Computed values

Task: estimate the a mean-field microkinetic model on r²SCAN+rVV10//rev-vdW-DF2 (worse than guessing on published processes) result for the CpTa(CO)4/Si2H6 thermal ALD process for TaSi2 on Si-terminated TaSi2(10-12) (doses: 10 Pa for 2 s then 100 Pa for 10 s, with 5 s purges) (remark: this model missed its lab check; the model has no sink for the precursor's carbon, so any that stays limits growth; saturation is unsure, as dense layers rebuild the surface; no growth of TaSi2, with solid SiC favoured; that may be false, as this functional puts deposition too far uphill).
Answer: net Si growth per cycle (100 °C) 0.00 atoms/nm², net Ta growth per cycle (100 °C) 0.00 atoms/nm², net Si growth per cycle (200 °C) 0.00 atoms/nm², net Ta growth per cycle (200 °C) 0.00 atoms/nm², net Si growth per cycle (300 °C) 0.00 atoms/nm² and net Ta growth per cycle (300 °C) 0.00 atoms/nm²